First-principles data

When C on O's site near the interface of amorphous Al2O3 on β-Ga2O3(-201) (3.4 Å into β-Ga2O3 from interface 1) is calculated with TASK (remark: one site in one model; a metastable level in HSE06; includes a wider rearrangement of the stack; an unsure charge correction; its depth differs with its charge; the same calculation in HSE06 missed its lab check), the transition level above valence band of β-Ga2O3 (+4/+3) is 2.29 eV.
When F on C's site next to a vacancy of C in 4H-SiC (P63mc) (on the quasi-cubic site of C and the quasi-cubic site of C, net spin 0 μB at charge +1 and 1 μB at charge 0, in a metastable form at charge +1) is calculated with DD-r2SCAN (remark: such values missed their lab check), the relaxation energy (charge +1, from the geometry of charge 0) is 0.69 eV and the relaxation energy (charge 0, from the geometry of charge +1) is 0.64 eV.
We ran HISS on the vacancy-lutetium pair (V_{O}–Lu_{Hf}) in baddeleyite-type hafnium(IV) oxide (O site with Hf coordination number 3 and average bond distance 2.08 Å, supercell moment 0 μB for charge +1, 1 μB for charge 0, metastable atomic arrangement for charge 0) (remark: this method missed its lab check) and found that its transition level above valence band (+1/0) is 4.58 eV and its transition level below conduction band (+1/0) is 1.99 eV.
We ran PBE0-D3(BJ)//ωB97X-D3(BJ) on the gas-phase ligand exchange Pt(CH3)3Cp + SiH3N(CH3)2 → Pt(N(CH3)2)(CH3)2Cp + SiH3CH3 (remark: not checked against measurements) and found that its activation enthalpy at 298 K (from separated reactants, singlet path) is 167.0 kJ/mol.
When the band of the wag of SiH2 bonded to two O (one mode per cell) at the reacting site after the step O-SiH2(NHtBu)* + H2O → O-SiH2(OH)* + tBuNH2 (earlier: SiH2(NHtBu)2 binds at O-H and loses NHtBu as tBuNH2) on amorphous InGaZnO4 slab bearing 6.9 OH per square nanometer of surface (computational cell 1.2 nm² in area) is calculated with r2SCAN+rVV10 (remark: such values missed their lab check in r2SCAN+rVV10; one small patch, and a learned potential made the glass; the product may have lower forms), the harmonic wavenumber is 935 cm-1 and the harmonic wavenumber with D in place of H is 718 cm-1.
We ran LAK with a full core hole on r2SCAN geometries on an O atom (neighbours Zn at 1.83 Å (which has 3 O), Zn at 1.97 Å (5 O), In at 2.04 Å (4 O); 2.59 Å from the defect) at an O vacancy (charge +2; the missing O was bonded to 1 In and 3 Zn; nearest metals Zn at 1.9 Å, Zn at 2.3 Å, Zn at 2.4 Å, In at 2.5 Å and In at 3.3 Å) in amorphous indium-zinc oxide (2:1 In:Zn) (broadened by 1 eV, energy scale aligned to the experimental peak of ZnO) (remark: not checked against measurements; a learned potential made the glass) and found that its peak cross-section of the O K-edge absorption (1st of 4 peaks) is 0.84 Mb, its peak cross-section of the O K-edge absorption (2nd of 4 peaks) is 0.98 Mb, its peak cross-section of the O K-edge absorption (3rd of 4 peaks) is 0.49 Mb and its peak cross-section of the O K-edge absorption (4th of 4 peaks) is 0.36 Mb.
We ran optB88-vdW//rev-vdW-DF2 on adsorbed acetylacetonate on Al-terminated Ni2Al3(10-11) (1.21 nm² cell, acac: acetylacetonate) (remark: not checked against measurements; the surface itself rearranges; a forced packing, past saturation) and found that its mean formation energy per adsorbate (5.0 per nm², against CH4(g), H2O(g) and H2(g)) is 3.94 eV.
When HF* → F* + H* on Si-terminated tetragonal MoSi2(112) with 9.7 F/nm² precoverage (slab area 1.24 × 10⁻¹⁴ cm² per cell) is calculated with harmonic transition-state theory on rev-vdW-DF2 (remark: this method missed its lab check on clean surfaces' barriers; the surface itself rearranges; may include a further rebuilding of the surface), the log10 of the forward rate constant in s⁻¹ (200 °C) is 6.6, the log10 of the forward rate constant in s⁻¹ (300 °C) is 7.5, the log10 of the forward rate constant in s⁻¹ (400 °C) is 8.2, the log10 of the backward rate constant in s⁻¹ (300 °C, per site at unit coverages) is 2.2 and the log10 of the reaction probability per collision from the gas (300 °C, if the layer doesn't block it) is -4.6.
We ran HSE06 (partly with r2SCAN force constants) + T-matrix on a vacancy on O's site in wurtzite ZnO (P63mc) (neutral) (remark: not checked against measurements; a lower structure may have been missed; this charge state may not be the stable one) and found that its lowest resonant phonon-scattering frequency (sharp or broad, from the scattering phase shifts) is 2.6 THz.
We ran PBE0-D3(BJ)/SMD//B3LYP-D4 on the aqueous cleavage of the Ge-Si bond of GeH2-Si on an edge of a ten-atom cage cut from silicon and capped with H, as on a (100) face, with Si elsewhere (a cluster model of SiGe) by water (in neat water with 3 additional explicit waters, direct route without adduct formation) (remark: this method missed its lab check) and found that its Gibbs energy of the reactant complex relative to the separated reactants (25 °C) is 15.2 kJ/mol, its Gibbs energy of the intermediate relative to the separated reactants (with the bond broken and a new group on the center, 25 °C) is 156.7 kJ/mol and its Gibbs energy of the product complex relative to the separated reactants (25 °C) is 58.4 kJ/mol.
We ran PBEsol on HSE06 geometries on the fluorine-fluorine pair (F_{O}–F_{O}) in cubic yttrium sesquioxide (charge +1, spin 1/2, about C1 symmetry, nucleus: Y with 5 O at 2.21 to 2.35 Å and 1 F at 2.49 Å, 4.07 Å from the atom with the most spin, mean of 2 alike) (remark: this charge is never the stable one) and found that its net spin on the atom (in its Voronoi cell) is 0.121 electrons.
We ran LAK on r2SCAN geometries on a Zn atom (neighbours O at 1.92, 1.95 and 1.96 Å; H at 1.57 Å; nearest metal Zn at 2.93 Å; 1.57 Å from the defect) at interstitial H (charge -1; as H on metal; nearest metals Zn at 1.6 Å, Zn at 1.7 Å, Zn at 2.8 Å, Zn at 3.1 Å and Zn at 3.2 Å) in amorphous Ga-Zn oxide (Ga:Zn = 1:5) (remark: such values missed their lab check; a learned potential made the glass; usually not the lowest form at this charge; includes a lasting rearrangement of the glass) and found that its quadrupole coupling C_Q of ⁶⁷Zn is -14.4 MHz and its field-gradient asymmetry η is 0.39.